Computed values

compound  functional  clearing potential Δμ_clear [eV]  surface stress (mean) [N/m]  distance to the nearest boundary in the phase diagram [eV]
Al-doped Si(001) with +1% applied strain in H ambient (Δμ_H = −0.1 eV)  Ours   (r²SCAN)  -1.07  0.250  0.082